Computed values

With GAM, we obtain for Hf at the Ta position (14-fold site) in Mo4W2Ta3 in P-3m1, trigonal (1 of 12 replaced) an average DOS within approximately ±0.4 eV of the Fermi level of 0.595 states/eV per atom.
Calculations on a neutral N self-interstitial in VTaN in P3m1, trigonal (cell size N_atoms = 27) with PBEsol+DMFT yield a largest screened d-shell local moment in the paramagnetic phase of 0.222 μB and a maximum equal-time d-shell moment of 1.822 μB.
With r²SCAN+D3(BJ)-ATM, we obtain for Cd at the In position in InScLa in P4/nmm, tetragonal (1 of 8 replaced) a ΔE_sub of 0.80 eV.
With HSE06 hybrid DFT, we obtain for 1T-chromium ditelluride a computed band gap E_g of 0.00 eV.
With r²SCAN+D3(BJ), we obtain for Te at the Sb position (site 2 of 2) in SbS2 in C2/m, monoclinic (1 of 12 replaced) a ΔE_sub of 1.92 eV.
Calculations on PtCa2P in Amm2, orthorhombic with SevenNet-l3i5 (machine-learned potential) yield a formation energy of -1.08 eV atom⁻¹.
Calculations on Ni3PdCo2Fe6 in P2/m, monoclinic with r2SCAN meta-GGA yield an average DOS within approximately ±0.4 eV of the Fermi level of 0.750 states/eV per atom, a spin polarization near E_F of -64.38 % and a highest spin moment of any atom of 2.904 μB.
With r2SCAN meta-GGA, we obtain for the Zr2Hf6N(111) surface in Fm-3m, cubic (slab thickness = 10.3 Å) an average DOS within approximately ±0.2 eV of the Fermi level of 1.225 states/eV per atom.
Calculations on the GaLaSe2(010) surface in Pmc2_1, orthorhombic (slab thickness = 11.6 Å) with DFT (PBEsol) yield a CBM depth below vacuum of 2.93 eV.
With DFT (PBEsol), we obtain for the TiIn2F6(010) surface in C2/m, monoclinic (slab thickness = 11.3 Å) an avg. NN distance r_NN of 2.006 Å, a film thickness measured between the outermost atomic centers of 9.937 Å and a shortest interatomic contact of 1.809 Å.
With HSE06 hybrid DFT, we obtain for Ta2LaBa3O9 in P-3m1, trigonal an average DOS within approximately ±0.4 eV of the Fermi level of 0.193 states/eV per atom.
With LDA+U, we obtain for S substituting for Br (next to 1 Mn) in Rb2MnBr4 in I4/mmm (1 in 16) a net spin magnetization integrated over the cell of 1 μB and a highest spin moment of any atom of 4.534 μB.
Calculations on Pt2TaMg in P4/mmm, tetragonal with MACE-MPA-0 (machine-learned potential) yield a volume of 16.2 Å^3/atom.
Calculations on neutral Se on the Sb site (site 2 of 2) in Ge3Sb2Se2Te4 in Cm, monoclinic (supercell size: 33 atoms, reference: pure elements) with optB88-vdW (remark: doubtful: it includes the strain energy of another functional's geometry) yield an energy of formation of 0.66 eV.
Calculations on Zr3SnSi in Cmmm with r2SCAN meta-GGA yield a formation energy of -0.73 eV atom⁻¹.
Calculations on Hf at the Zr position in CuNiZr4 in I422, tetragonal (1 of 16 replaced) with r2SCAN meta-GGA yield a ΔE_sub of 0.03 eV.
Calculations on RbCaVCl6 in P312 with r2SCAN meta-GGA yield a highest spin moment of any atom of 1.916 μB.
Calculations on a neutral vacancy on the Si sublattice (next to 8 Mo and 2 Ta) in Mo4TaSi3 in C2/c, monoclinic (supercell size: 32 atoms, reference: pure elements) with r²SCAN+SOC (remark: doubtful: it includes the strain energy of another functional's geometry) yield an energy of formation of 3.10 eV.
With optB88-vdW, we obtain for Au at the Pd position in PdRhYCa in F-43m, cubic (1 of 8 replaced) (remark: doubtful: it includes the strain energy of another functional's geometry) a ΔE_sub of -0.18 eV.
Calculations on Ta at the Ti position in NiTiGe in P4/nmm, tetragonal (1 of 8 replaced) with r²SCAN+rVV10 yield an average DOS within approximately ±0.4 eV of the Fermi level of 0.543 states/eV per atom.
With BEEF-vdW, we obtain for the Ag3Ba2Se2S2(100) surface in I4/mmm, tetragonal (slab thickness = 7.1 Å) (remark: doubtful: it includes the strain energy of another functional's geometry) a surface energy γ of 0.43 J m⁻².
With PBEsol+DMFT, we obtain for S at the O position (2-fold site) in HfMnAs2O8 in I-4m2, tetragonal (1 of 24 replaced) (remark: not the ground state) a largest screened d-shell local moment in the paramagnetic phase of 4.876 μB and a maximum equal-time d-shell moment of 4.889 μB.
Calculations on MnScBiFeO6 in R3 with r2SCAN meta-GGA yield a theoretical density of 6.819 g/cm3, an avg. NN distance r_NN of 1.993 Å, a lattice constant a of 5.473 Å, a lattice parameter c of 12.97 Å, an avg. distance from Bi to its 6 NNs of 2.424 Å and an avg. distance from Sc to its 6 NNs of 2.172 Å.
Calculations on Lu at the Sc position in ZrSc2Ba3O9 in P-3m1, trigonal (1 of 4 replaced) with DFT (PBEsol) yield a ΔE_sub of 0.33 eV.
With r2SCAN meta-GGA, we obtain for a neutral vacancy on the In sublattice (site 3 of 5) in In5PAsSb3 in Imm2, orthorhombic (cell size N_atoms = 30) a computed E_LUMO − E_HOMO of 0.000 eV.
Calculations on a neutral vacancy on the C sublattice (next to 3 Al and 3 Ti) in Ti2Al4C5 in R-3m, rhombohedral (supercell size: 33 atoms, reference: pure elements) with OFR2 (remark: doubtful: it includes the strain energy of another functional's geometry) yield an energy of formation of 0.78 eV.
With optB88-vdW, we obtain for MoW3S3Se5 in P3m1, trigonal a computed widest gap in the density of states around E_F of 0.333 eV and a computed E_LUMO − E_HOMO of 0.333 eV.
Calculations on Sc at the Ti position (site 2 of 2) in GaTi8C4 in C2/m, monoclinic (1 of 16 replaced) with r²SCAN-L yield an average DOS within approximately ±0.4 eV of the Fermi level of 0.608 states/eV per atom.
With r2SCAN meta-GGA, we obtain for PtSe in Fm-3m, cubic a computed band gap E_g of 0.00 eV.
Calculations on a neutral N vacancy (site 2 of 3) in MgTi4N5 in Immm (50-atom cell) with HSE06 hybrid DFT yield an average DOS within approximately ±0.4 eV of the Fermi level of 0.249 states/eV per atom.
Calculations on disodium oxide in P-3m1, trigonal with DFT (PBEsol) yield a computed band gap E_g of 0.46 eV.
Calculations on a film, in (100) orientation, of In3Zn2 (around 11 angstroms thick, outermost indium swapped out for magnesium) with HSE06 hybrid DFT yield an average DOS within approximately ±0.2 eV of the Fermi level of 0.388 states/eV per atom.